Computed values

strontium zirconium fluoride SrZrF₆ in #67, Cr on the Zr site | r2SCAN with HSE06 band edges | transition level above valence band (+2/+1) 1.03 eV | transition level below conduction band (+2/+1) 7.69 eV | transition level above valence band (+1/0) 2.04 eV | transition level below conduction band (+1/0) 6.68 eV | transition level above valence band (0/-1) 3.80 eV | transition level below conduction band (0/-1) 4.92 eV
lanthanum tantalum oxide LaTa₃O₉ in #62, Ta vacancy, Wyckoff site 4a, x = 0, y = 0, z = 0 | HSE | transition level above valence band (+3/+2) 0.57 eV | transition level below conduction band (+3/+2) 3.73 eV | transition level above valence band (0/-1) 1.50 eV | transition level below conduction band (0/-1) 2.79 eV | transition level above valence band (-1/-5) 1.92 eV | transition level below conduction band (-1/-5) 2.37 eV
lithium oxide Li₂O₂ in #189, F on the O site, 4h (1/3, 2/3, z) site with z = 0.19 | r2SCAN with HSE06 band edges (remark: further charges may be stable) | transition level above valence band (0/-1) 1.33 eV | transition level below conduction band (0/-1) 2.90 eV
K2NiF4-type Ca₂GeO₄ in #139, Ni on the Ge site | HSE (remark: further charges may be stable) | transition level above valence band (0/-1) 1.36 eV | transition level below conduction band (0/-1) 3.72 eV | transition level above valence band (-1/-2) 2.17 eV | transition level below conduction band (-1/-2) 2.92 eV
K₂AlF₅·H₂O in #63, F vacancy, 8e (0.2, 0, 0) | DD-RSH-CAM | transition level above valence band (+1/0) 9.47 eV | transition level below conduction band (+1/0) 3.06 eV | transition level above valence band (0/-1) 10.38 eV | transition level below conduction band (0/-1) 2.15 eV
potassium protactinium tin sulfide K₃PaSn₂S₆ in #12, W on the Pa site | HSE | transition level above valence band (+1/0) 0.71 eV | transition level below conduction band (+1/0) 1.35 eV | transition level above valence band (0/-1) 0.96 eV | transition level below conduction band (0/-1) 1.10 eV | transition level above valence band (-1/-2) 1.27 eV | transition level below conduction band (-1/-2) 0.79 eV
barium zinc oxide BaZnO₂ in #152, O vacancy | HSE (remark: further charges may be stable) | transition level above valence band (+2/+1) 2.06 eV | transition level below conduction band (+2/+1) 1.88 eV | transition level above valence band (+1/0) 2.33 eV | transition level below conduction band (+1/0) 1.61 eV
Sr₃BN₃ in #123, Sr vacancy, Wyckoff site 2h, x = 0.5, y = 0.5, z = 0.29 | HSE | transition level above valence band (0/-1) 0.03 eV | transition level below conduction band (0/-1) 1.30 eV | transition level above valence band (-1/-2) 0.12 eV | transition level below conduction band (-1/-2) 1.21 eV
tetragonal GeO₂, Ga on the Ge site | r2SCAN with HSE06 band edges (remark: further charges may be stable) | transition level above valence band (0/-1) 0.67 eV | transition level below conduction band (0/-1) 3.07 eV
mercury beryllium selenide HgBeSe₂ in #33, Li on the Be site | r2SCAN with HSE06 band edges (remark: further charges may be stable) | transition level above valence band (0/-1) 0.33 eV | transition level below conduction band (0/-1) 1.59 eV
LaCuOSe in #129, F on the O site | r2SCAN with HSE06 band edges (remark: further charges may be stable) | transition level above valence band (+1/0) 2.69 eV | transition level below conduction band (+1/0) 0.02 eV
bismuth indium telluride BiInTe₂ in #160, F on the Te site, Wyckoff site 3a, x = 0, y = 0, z = 0.59 | HSE (remark: The perfect crystal gains by a distortion that a defect or a carrier set off in another calculation, so it is probably unstable at 0 K, and these numbers are for the undistorted form) | transition level above valence band (0/-1) 0.00 eV | transition level below conduction band (0/-1) 0.15 eV
monoclinic ZrO₂, complex of Ga on the Zr site and Mg on the Zr site | PBE0 (remark: the host may rearrange around Ga_Zr–Mg_Zr(0); the host may rearrange around Ga_Zr–Mg_Zr(-1)) | transition level above valence band (0/-1) 1.33 eV
Zn2VN3 in Cmc21, Si on V's site | HSE (remark: further charges may be stable) | transition level above valence band (0/-1) 0.31 eV | transition level below conduction band (0/-1) 2.04 eV
wurtzite BeO in #186, N on the O site | HSE | transition level above valence band (0/-1) 2.71 eV | transition level below conduction band (0/-1) 6.87 eV
cubic inverse perovskite Ca₃GeO, Ge vacancy | DD-RSH-CAM (remark: further charges may be stable) | transition level above valence band (+2/+1) 0.34 eV | transition level below conduction band (+2/+1) 0.00 eV | transition level above valence band (+1/0) 0.34 eV | transition level below conduction band (+1/0) 0.00 eV
Li2HPO3·H2O in P21/c, interstitial H | HSE | transition level above valence band (+1/-1) 4.60 eV | transition level below conduction band (+1/-1) 3.31 eV
Bi₂GeO₅ in #36, F on the O site, 8b (0.1, 0.17, 0.41) | r2SCAN with HSE06 band edges | transition level above valence band (+1/-1) 2.85 eV | transition level below conduction band (+1/-1) 0.91 eV
alpha-Al₂O₃ in #167, complex of Si on the Al site and Ti on the Al site | HSE | transition level above valence band (-1/-2) 7.28 eV | transition level below conduction band (-1/-2) 0.83 eV | transition level above valence band (-2/-3) 8.04 eV | transition level below conduction band (-2/-3) 0.07 eV | transition level above valence band (-3/-4) 8.06 eV | transition level below conduction band (-3/-4) 0.05 eV
strontium tantalum nitride Sr₂TaN₃ in #36, N vacancy, 8b (0.14, 0.2, 0.53) | DD-RSH-CAM (remark: further charges may be stable) | transition level above valence band (+2/+1) 0.89 eV | transition level below conduction band (+2/+1) 2.99 eV | transition level above valence band (+1/0) 3.26 eV | transition level below conduction band (+1/0) 0.61 eV | transition level above valence band (0/-1) 3.76 eV | transition level below conduction band (0/-1) 0.11 eV
barium gallium oxide Ba₄Ga₂O₇ in #14, interstitial Ba | r2SCAN with HSE06 band edges (remark: further charges may be stable) | transition level above valence band (+2/0) 4.00 eV | transition level below conduction band (+2/0) 1.04 eV
zinc-blende BN, N-on-B antisite | r2SCAN with HSE06 band edges | transition level above valence band (-1/-2) 5.53 eV | transition level below conduction band (-1/-2) 0.27 eV
Ca₄LaO(BO₃)₃ in #8, O vacancy, Wyckoff site 2a, x = 0.17, y = 0, z = 0.08 | HSE | transition level above valence band (+2/+1) 2.93 eV | transition level below conduction band (+2/+1) 3.12 eV | transition level above valence band (+1/0) 4.56 eV | transition level below conduction band (+1/0) 1.50 eV | transition level above valence band (0/-1) 5.55 eV | transition level below conduction band (0/-1) 0.51 eV
barium aluminum fluoride Ba₃Al₂F₁₂ in #58, interstitial F | HSE | transition level above valence band (+1/0) 1.22 eV | transition level below conduction band (+1/0) 7.99 eV | transition level above valence band (0/-1) 2.33 eV | transition level below conduction band (0/-1) 6.88 eV